DFT results

- hydroxylated monoclinic ZrO2 (-111) facet with 4.5 μ-OH groups per nm², surface Zr atom (bonded to 6 O; 1.3 Å below the adsorbate-free surface's top heavy atom) beside the adsorbed product of the step OH* + aniline → NHPh* + H2O, surface coverage 0.75 nm⁻²: HSE06 ΔSCF on r2SCAN+rVV10 geometries (remark: its lab check passed, but had no case like this; its calibration, in a metal, may not carry over; the product may have lower forms; less sure for a transition metal in a compound) binding energy E_b of the zirconium 3d5/2 level with respect to the vacuum level of the surface without adsorbates (calibrated to one measured line) 186.55 eV